Crystal  Space group  Case  Functional  Remark  Result
low quartz (silica)  -  Hf-vacancy pair (HfSi–VO), charge -1, spin 1/2, about C1 symmetry, nucleus: O with 2 Si at 1.60 to 1.62 Å, 3.58 Å from the atom with the most spin  DD-PBE0 on HSE06 geometries  a lower, rearranged state exists  isotropic ¹⁷O hyperfine coupling a -10.9 MHz; axial ¹⁷O hyperfine coupling b (A∥ = a + 2b) -1.05 MHz; quadrupole coupling eQVzz/h of ¹⁷O -5.55 MHz; net spin on the atom (in its Voronoi cell) 0.031 electrons
lone Sr atom on a substrate-free h-BN monolayer having a single vacancy at an B site  -  -  rev-vdW-DF2 on r²SCAN+rVV10 geometries  the same calculation in r2SCAN+rVV10 missed its lab check  binding energy (at its deepest site, against the free atom, positive if bound) 6.75 eV; energy relative to the free atom (at the transition state for passing through) -2.26 eV; energy relative to an adatom on the pristine sheet (at its deepest site) -6.52 eV; energy relative to an adatom on the pristine sheet (at the transition state for passing through) -2.04 eV
CH$_{2}$CHCHCO* + O* → CHCHCHCO* + OH* on Rh(211)  -  -  RPBE//rev-vdW-DF2  not checked against measurements  reaction energy (each species adsorbed separately) -0.03 eV
aqueous oxidation of the Si-Si bond of SiH(SiH3)2-SiH3 (a cluster model of silicon) by H2O2 with F⁻  -  3 more explicit waters, c(etchant) = 1 mol/L, etchant preassembled, oxidation in multiple steps  ωB97M-V/C-PCM//B3LYP-D4  this method missed its lab check; in ωB97M-V/SMD it lies below a neighboring minimum, so is no barrier from that side  Gibbs energy of the first transition state relative to the separated reactants (Si-O forms and 2 H transfers, 25 °C) 71.3 kJ/mol
formation of Mo(SiH$_{3}$O)(OH)Br$_{2}$ from MoO$_{2}$Br$_{2}$ and SiH$_{4}$ via gas-phase addition  -  -  transition-state theory with Eckart tunneling on PBE0-D3(BJ)//ωB97X-D3(BJ)  not checked against measurements; needs a change of spin, so may be far slower; may be far slower at low pressure; a path in another spin may be far faster  log10 of the rate constant in cm³ molecule⁻¹ s⁻¹ (100 °C, singlet path, high-pressure limit) -34.8; log10 of the rate constant in cm³ molecule⁻¹ s⁻¹ (200 °C, singlet path, high-pressure limit) -30.5; log10 of the rate constant in cm³ molecule⁻¹ s⁻¹ (300 °C, singlet path, high-pressure limit) -27.5; log10 of the rate constant in cm³ molecule⁻¹ s⁻¹ (400 °C, singlet path, high-pressure limit) -25.4
Lu/Nb co-substituted ZrO$_{2}$ (monoclinic, P21/c) with cation fractions of 6.25% and 6.25%, respectively  -  stress-free, Zr$_{28}$Lu$_{2}$Nb$_{2}$O$_{64}$ SQS supercell, one configuration  HSE06 on r²SCAN+rVV10 geometries  not checked against measurements  calculated band gap (counting any defect levels) 4.60 eV
tantalum phosphide  I4$_{1}$md, no. 109  free-standing (112) nanofilm (thickness 1.74 nm), asymmetric slab of 16 atomic layers, Ta-terminated top surface, T = 300 K, transport along [11-1]  RPBE on rescaled r²SCAN geometries  not checked against measurements; functionals differ widely on its moments  ballistic conductance per width 3.17 G₀/nm; ballistic conductance per cross-sectional area 0.140 ×10¹⁵ S/m²; ratio to the bulk's ballistic conductance per area 4.55; ratio to the bulk's conductivity (at the same constant relaxation time) 2.24; share of the ballistic conductance in the majority spin channel 46 %
melt-quenched amorphous InGaZnO$_{4}$ (quench rate 270 K/ps)  -  O atom (bonded to 1 In, 1 Ga and 1 Zn at 1.79 to 2.16 Å), quenched structure 2, no defects  LAK on r²SCAN geometries  such values missed their lab check; a learned potential made the glass  quadrupole coupling C_Q of ¹⁷O -3.85 MHz